Simulation summary

With PBE+D3(BJ)+U, we obtain for MgCdZn₂S₄ (P3m1) (-1.5% [11-20] uniaxial strain) a harmonic average of the effective mass of holes over crystal directions of 0.608 m_0, a strain energy of 1.014 meV atom⁻¹ and a uniaxial normal stress (compression negative) of -1.007 GPa.
With PBEsol, we obtain for Li₂Sr₆SbAsO₁₂ (R-3) (biaxially strained by +0.8% in the (11-20) plane) (remark: doubtful) a harmonic average of the effective mass of holes over crystal directions of 2.138 m_0.
With PBE, we obtain for Bi₂FeAlO₆ (R3) (remark: doubtful) a harmonic average of the effective mass of holes over crystal directions of 4.528 m_0.
Calculations on CuAlF2Cl2 (P4mm) with PBE+D3(BJ) (remark: doubtful) yield a harmonic average of the effective mass of holes over crystal directions of 3.407 m_0.
With r2SCAN+D3(BJ), we obtain for Bi2OSeCl2 (P-4m2) a harmonic average of the effective mass of holes over crystal directions of 0.659 m_0.
With LDA, we obtain for Cu2AlGaS4 (I-4) (-3% biaxial strain in the (001) plane) (remark: doubtful) a harmonic average of the effective mass of holes over crystal directions of 0.440 m_0.
With PBEsol, we obtain for NaAs (P2₁2₁2₁) (pressure: 4 GPa) a harmonic average of the effective mass of holes over crystal directions of 0.600 m_0.
Calculations on CuSbOS (R3m) with PBE+U+D3 yield a harmonic average of the effective mass of holes over crystal directions of 0.555 m_0.